## Hg2PtCu3 (P-3m1)
r2SCAN+SOC results
density of states within about 0.2 eV of the Fermi energy: 0.317 states/eV per atom

## rhombohedral Na2LiInBr6 (R3)
r2SCAN+D3(BJ)-ATM results
total (electronic + ionic) dielectric constant: 7

## trigonal SrMgCu2Ag2 (P-3m1), using the SrMgCu2Zn2 cell parameters
DFT (PBEsol) results
density of states within about 0.2 eV of the Fermi energy: 0.366 states/eV per atom

## cubic ScHfAl4 (F-43m)
vdW-DF-cx results
Poisson's ratio from the Hill-averaged bulk and shear moduli: 0.175
longitudinal sound velocity vl (polycrystalline): 6.561 km s⁻¹
S-wave velocity of the polycrystalline material: 4.119 km s⁻¹
Debye temperature from elastic constants: 521.0 K